1. isolated slab of 6 cation layers cleaved from bulk Fm-3m fluorite CeO2 parallel to (100), 1 O adsorbed as peroxide per 29 Å² cell on each surface: r2SCAN+rVV10 (remark: not checked against measurements) surface stress along the 5.43 Å cell edge (tensile positive) 1.04 N/m, surface stress τ transverse to the 5.43 Å unit-cell edge (τ > 0 tensile) 1.04 N/m, absolute in-plane shear surface stress parallel to the 5.43 Å cell edge 3.31 N/m